First-principles data

When a regular germanium-germanium bond with extra hydrogen close to the interface between GeO2 and Ge(001) (model 2) (depth in Ge = 0.0 Å, relative to interface 1) is calculated with HSE06 (remark: one site in one model; shallow levels aren't counted; the passivant doesn't stay bonded at the defect), the stable charge across the gap of Ge is 1 e.
We ran RPBE on r²SCAN geometries on Co dissolved in cubic Mo3Si (space group No. 223) (element-rich limits at μi = μi(pure element) or where a vacancy formation energy reaches zero, other compounds neglected) (remark: the same calculation in r2SCAN missed its lab check; this route is in doubt) and found that its equilibrium activation energy of diffusion by Mo vacancies, from its most stable site (Mo-rich) is 4.60 eV and its equilibrium activation energy of diffusion by Mo vacancies, from its most stable site (Si-rich) is 3.34 eV.
When Ag at the Si position (Ag_Si) in 4H-SiC (4H polytype, charge -1, spin 1, on the hexagonal site of Si, about C3v symmetry, nucleus: Si with 4 C at 1.83 to 1.89 Å, 1.83 Å from the atom with the most spin, mean of 3 alike) is calculated with DD-PBE0 on HSE06 geometries, the net spin on the atom (in its Voronoi cell) is 0.003 electrons.
We ran r²SCAN+rVV10//rev-vdW-DF2 on Ru(C6H6)(chd)* → Ru(cyclo[CCHCHCHCHCH])(chd)* + H* on Ru(0001), CO precoverage 3.8 nm⁻² (1.59 nm² cell, chd: 1,3-cyclohexadiene) (remark: the same calculation in rev-vdW-DF2 missed its lab check on clean surfaces' barriers; an adsorbate's ring lies on the surface, and has nearly left its metal) and found that its reverse activation barrier from the separately adsorbed products is 3.40 eV.
We ran RPBE ΔSCF on r²SCAN+rVV10 geometries on a surface Co atom (bonded to 9 Co, and to Ga of the adsorbate; level with the adsorbate-free surface's top heavy atom; one of 2 alike) beside intact adsorbed GaMe3 on pristine Co(0001) (coverage = 1.19/nm2) (remark: its lab check passed, but had no case like this; at best metastable, as a reacted form is lower; about the mean of a spin-split line) and found that its core-level Co 2p3/2 binding-energy shift (relative to the substrate's own line) is -0.14 eV.
When a Si atom (in Cl4Si2; bonded to 2 Cl and Si, and to O of the surface; Si-Cl 2.05 to 2.09 Å, Si-Si 2.36 Å, Si-surface O 1.64 Å) of reacted Si2Cl6 (split into Cl4Si2 (on O) and 2 × Cl (on Ga)) on clean (010) surface of β-Ga2O3 (coverage = 0.73/nm2) is calculated with PBEsol ΔSCF on r²SCAN+rVV10 geometries (remark: its lab check passed, but had no case like this; the surface is metastable, as it has a lower form; other products may be lower), the core-level Si 2p3/2 binding energy (from the vacuum level of the adsorbate-free surface, calibrated to one measured line) is 107.62 eV.
When Ni at the Ta position (Ni_Ta) in tetragonal Ta4N3 (space group No. 139) (B1-derived structure with ordered vacancies, energetically preferred inequivalent site) is calculated with RPBE on r²SCAN geometries (remark: not checked against measurements), the solution energy (against bulk Ni and bulk Ta) is 1.21 eV.
We ran r2SCAN on P-doped GaN (P63mc, 1.39% of N sites substituted, 6.1×10²⁰ cm⁻³) (neutral dopants arranged periodically, fixed undoped r2SCAN cell, without spin-orbit interaction) (remark: not checked against measurements) and found that its shift of the valence band edge on doping (aligned at the host's cores) is 0.048 eV, its spectral weight kept by the valence band edge is 95 %, its share of the valence band edge on P is 8.6 %, its shift of the conduction band edge on doping (aligned at the host's cores) is 0.044 eV, its spectral weight kept by the conduction band edge is 98 % and its share of the conduction band edge on P is 0.5 %.
When a surface O atom (bonded to H and 2 Al, and to Sn of the adsorbate; donating 2 H bonds to O; level with the adsorbate-free surface's top heavy atom) beside intact adsorbed SnCl2 on hydroxylated alpha-phase Al2O3 (0001) with 15.3 × 10¹⁴ bridging OH groups per cm² (coverage = 0.73/nm2) is calculated with HSE06 ΔSCF on r²SCAN+rVV10 geometries (remark: its lab check passed, but had no case like this), the core-level O 1s binding energy (from the vacuum level of the adsorbate-free surface, calibrated to one measured line) is 536.05 eV and the core-level O 1s binding-energy shift (relative to the substrate's own line) is 1.89 eV.
We ran LAK on r²SCAN geometries on an O atom (bonded to 4 Zn; 2.40 Å from the defect) at interstitial H (charge -1; as H on metal; nearest metals Zn at 1.6 Å, In at 1.9 Å, Zn at 2.4 Å, Zn at 2.5 Å and Ga at 2.9 Å) in amorphous phase of In-Ga-Zn-O with 2:1:3 cation stoichiometry (remark: such values missed their lab check; a learned potential made the glass; usually not the lowest form at this charge) and found that its quadrupole coupling C_Q of ¹⁷O is -3.07 MHz.
We ran r2SCAN on a Zn atom (bonded to 4 O; 2.96 Å from the defect) at an O vacancy (charge +2; the missing O was bonded to 1 In and 2 Ga; nearest metals Ga at 2.2 Å, In at 2.2 Å, Ga at 2.8 Å, Zn at 3.0 Å and In at 3.1 Å) in amorphous phase of In-Ga-Zn-O with 2:3:1 cation stoichiometry (remark: such values missed their lab check; a learned potential made the glass) and found that its quadrupole coupling C_Q of ⁶⁷Zn is -11.1 MHz and its field-gradient asymmetry η is 0.61.
We ran DD-r²SCAN on Pd at the Al position (Pd_Al) in w-AlN (total magnetic moment 2 μB for q = -1 and 1 μB for q = -2) (remark: from an extrapolated curve; such barriers missed their lab check, and real ones can be far lower) and found that its classical capture barrier from the configuration-coordinate curves (electron capture at charge -1) is 1.69 eV.